Crystal	Space group	System	Functional	Electron work function [eV]
V3Ag2	I4/mmm	(110) surface, 8.5 Å film	BEEF-vdW	4.52
BaTiRhP2(100) surface	#119	7.9 Å film	HSE06	3.38
CaNiSi2(11-20) surface	#194	5.8 Å film	LDA	4.06
C54 titanium digermanide(010) surface	-	6.4 Å film	PBEsol	4.65
AgIn5	-	(010) film, about 13 Å thick, with Pb for the outermost In	PBEsol	3.72
Ni4Si	I4/m	(110) surface, 7.7 Å film	PBEsol	4.56
SrRuP(100) surface	#129	6.0 Å film	PBEsol	3.29
Ti4FeNi	-	slab cut parallel to the (110) plane, about 8 Å thick, with Cr for the outermost Fe	PBEsol	4.32